DFT results

| compound | space group | case | method | ⁶⁹Ga nuclear quadrupole coupling eQV_zz/h [MHz] | asymmetry parameter of the electric-field-gradient (EFG) tensor | Voronoi spin population of the atom [electrons] | atomic s spin population ρs (PAW sphere) [electrons] | p contribution to the site's PAW-sphere spin magnetisation [electrons] | Nd↑ − Nd↓ in the atom's PAW sphere [electrons] |
|---|---|---|---|---|---|---|---|---|---|
| wurtzite GaN | P63mc | Hg on Ga's site, charge 0, spin 1/2, about Cs symmetry, nucleus: Ga with 4 N at 1.94 to 1.95 Å, 3.51 Å from the atom with the most spin | hybrid DFT (HSE06) | 1.73 | 0.78 | -0.002 | -0.001 | -0.001 | 0.001 |